DFT results

Task: estimate the DFT (LDA) result for CrGaB2O6 (R-3) (++− spin pattern).
Answer: magnetic moment 0.10 μB/atom

Q: What does HSE12s give for BaSrFe2O6 (P4/mmm)?
A: The magnetic moment is 0.80 μB/atom.

Task: estimate the DFT-r2SCAN result for HfZrMoO6 (Cm).
Answer: magnetic moment 0.22 μB/atom

Q: What does DFT-PBEsol give for Ni9ZnIn2 (P4/mmm)?
A: The magnetic moment is 0.22 μB/atom.

Q: What does SCAN give for NiWO4 (P2/c)?
A: The magnetic moment is 0.33 μB/atom.

Q: What does DFT-HSE06 give for VHf3S4Te4 (P3m1) (under +2.4% shear between [11-20] and [0001])?
A: The magnetic moment is 0.14 μB/atom.

Task: estimate the vdW-DF-cx result for Ti2Si2O7 (C2/m) (keeping the Sc2Si2O7 lattice).
Answer: magnetic moment 0.18 μB/atom

Q: What does r²SCAN+SOC give for FePd2Ni (P2/m) (at 12 GPa)?
A: The magnetic moment is 1.13 μB/atom.

Task: estimate the DFT-HSE06 result for Li3UO4 (Cmmm).
Answer: magnetic moment 0.12 μB/atom

Task: estimate the DFT-r2SCAN result for NdPt2SiGe (I4mm) (remark: doubtful: the cell isn't fully relaxed).
Answer: magnetic moment 0.70 μB/atom

Q: What does DFT-r2SCAN give for LiCoF4 (Cmmm) (remark: not the ground state)?
A: The magnetic moment is 0.00 μB/atom.

Q: What does r²SCANh give for MnLi2SiTe4 (I-42m)?
A: The magnetic moment is 0.62 μB/atom.

Task: estimate the DFT-HSE06 result for RbNdS2 (R-3m) (under +4.5% shear between [0001] and [11-20]).
Answer: magnetic moment 0.75 μB/atom

Q: What does DFT-HSE06 give for NbVS2Se2 (P-3m1)?
A: The magnetic moment is 0.27 μB/atom.

Q: What does DFT-r2SCAN give for ordered MnS0.5Se0.5 (I41/amd) (remark: not the ground state)?
A: The magnetic moment is 2.50 μB/atom.

Task: estimate the DFT (LDA) result for ScPtCo2 (P4/mmm) (spins up-up-down-down).
Answer: magnetic moment 0.00 μB/atom